First-principles data

compound  space group  system  functional  remark  formation energy [eV]
BaPtZn3  I4mm  neutral platinum vacancy (V_Pt), 25-atom cell, from the pure elements  r²SCAN+SOC  -  1.84
Ca2LaCu4Ga2  C2/m  neutral calcium vacancy (V_Ca), 27-atom cell, from the pure elements  PET-OMat-S (machine-learned potential)  -  1.97
Mg2Pb3S3Se2  Cm  neutral Pb vacancy (site 1 of 3), 30-atom cell, from the pure elements  r2SCAN  -  2.38
YRh2As2  P4/nmm  neutral rhodium vacancy (V_Rh) (5-fold site), 30-atom cell, from the pure elements  PBEsol  -  1.03
In5GaP6  Cm  neutral phosphorus vacancy (V_P) (site 4 of 6), 36-atom cell, from the pure elements  PBEsol+D3(BJ)  doubtful: it includes the strain energy of another functional's geometry  3.01
Cd4S3Se  Pm  neutral selenium vacancy (V_Se), 32-atom cell, from the pure elements  rev-vdW-DF2  doubtful: it includes the strain energy of another functional's geometry  2.36
WCo4NiSi9  R3m  neutral silicon vacancy (V_Si) (site 5 of 9), 45-atom cell, from the pure elements  MACE-MPA-0 (machine-learned potential)  -  2.28
Co8Pd  I4/mmm  neutral palladium-on-cobalt antisite (Pd_Co) (next to 11 Co and 1 Pd), 27-atom cell, Pd-rich  SevenNet-l3i5 (machine-learned potential)  -  0.51
defect stannite ZnGa2Se4  -  neutral native gallium interstitial (Ga_i), 35-atom cell, from the pure elements  PBEsol  -  2.35
Sn3Ge7  I-4m2  neutral Sn vacancy (next to 4 Sn), 30-atom cell, Ge-rich  MACE-MPA-0 (machine-learned potential)  -  0.09
WMo3S2Te6  Cm  neutral tellurium vacancy (V_Te) (site 5 of 6), 24-atom cell, from the pure elements  HSE06  doubtful: it includes the strain energy of another functional's geometry  2.95
InGaAl2N4  Pm  neutral nitrogen vacancy (V_N) (site 1 of 8), 32-atom cell, from the pure elements  r²SCAN+D4  doubtful: it includes the strain energy of another functional's geometry  5.08
LaAuGa5  P4/mmm  neutral lanthanum-on-gallium antisite (La_Ga) (12-fold site), 28-atom cell, from the pure elements  PBEsol  -  -1.46
MgY3Sc3Se8  R-3m  neutral Sc-on-Se antisite (5-fold site), 30-atom cell, from the pure elements  PBEsol  -  3.23
In5As3S3  Pm  neutral indium vacancy (V_In) (next to 3 As and 1 S), 33-atom cell, from the pure elements  LDA  doubtful: it includes the strain energy of another functional's geometry  3.40
Sc3Ni7P4  C2/m  neutral nickel vacancy (V_Ni) (site 1 of 4), 28-atom cell, from the pure elements  PBEsol  -  1.60
MgTaRuCo  F-43m  neutral cobalt-on-magnesium antisite (Co_Mg), 32-atom cell, from the pure elements  PET-OMat-S (machine-learned potential)  -  1.16
TaWSi4  C2/m  neutral B interstitial, 36-atom cell, from the pure elements  r²SCAN-L  doubtful: it includes the strain energy of another functional's geometry  0.86
MgAgF4  P21/c  neutral magnesium vacancy (V_Mg), 24-atom cell, from the pure elements  r²SCAN+SOC  doubtful: it includes the strain energy of another functional's geometry  10.32
Mg2Pt6B  Fm-3m  neutral boron vacancy (V_B), 36-atom cell, from the pure elements  SCAN+rVV10  doubtful: it includes the strain energy of another functional's geometry  2.14
PbCd5S3Se3  Cm  neutral sulfur vacancy (V_S) (next to 4 Cd), 36-atom cell, from the pure elements  r2SCAN  -  2.95
Y2In3Al3N8  P-4  neutral indium-on-aluminum antisite (In_Al) (site 1 of 2), 32-atom cell, from the pure elements  LDA  doubtful: it includes the strain energy of another functional's geometry  3.02
AgSe2O5  P-1  neutral selenium vacancy (V_Se) (site 2 of 2), 32-atom cell, from the pure elements  MACE-MPA-0+D3(BJ) (machine-learned potential)  doubtful: it relaxed to a cell whose proportions differ from the given one's by over 8%  3.43
Zr4InGe  P4/mcc  neutral indium-on-zirconium antisite (In_Zr), 24-atom cell, from the pure elements  LDA  doubtful: it includes the strain energy of another functional's geometry  0.78